At the r2SCAN+D3(BJ) level, a freestanding sheet of rhombohedral TaSTe (space group R3m) (1 layer thick) shows a mean distance to the nearest neighbour of 2.578 Å, a height between the outermost atoms of 3.339 Å and a lattice constant a of 3.508 Å.
At the PBE level, a (110)-oriented B2 AlFe surface (d_slab = 4.1 Å) shows a mean distance to the nearest neighbour of 2.571 Å and a distance between the film's outermost nuclei of 2.793 Å.
At the PBEsol level, a (0001)-oriented film of Ti (~9 Å thick, outermost Ti replaced by Ta) shows a mean distance to the nearest neighbour of 2.859 Å, a height between the outermost atoms of 6.970 Å and a distance from a replaced site to the nearest atom of the rest of the film of 2.859 Å.
According to PBEsol, the (001) surface of Ni2GeSi (space group P21/m) (17.0 Å film) has a mean distance to the nearest neighbour of 2.288 Å, a distance between the film's outermost nuclei of 15.87 Å and a shortest distance between two atoms of 2.250 Å.
At the PBEsol level, a (110)-oriented orthorhombic MoWN surface (space group Imma) (d_slab = 7.4 Å) shows a mean distance to the nearest neighbour of 2.018 Å, a distance between the film's outermost nuclei of 6.368 Å and a shortest distance between two atoms of 1.897 Å.
At the LDA level, a (0001)-oriented film of IrMn3 (~8 Å thick, outermost Mn replaced by Mg) shows a mean distance to the nearest neighbour of 2.414 Å, a height between the outermost atoms of 6.880 Å and a distance from a replaced site to the nearest atom of the rest of the film of 2.621 Å.
At the PBEsol level, a (001)-oriented monoclinic Rh3Te4 surface (space group C2/m) (d_slab = 11.8 Å) shows a mean distance to the nearest neighbour of 2.596 Å, a distance between the film's outermost nuclei of 10.99 Å and a shortest distance between two atoms of 2.564 Å.
According to PBE, a (110)-oriented CsCl-type HgLa surface (space group Pm-3m) (d_slab = 13.8 Å) has a mean distance to the nearest neighbour of 3.315 Å, a distance between the film's outermost nuclei of 10.93 Å and a shortest distance between two atoms of 3.264 Å.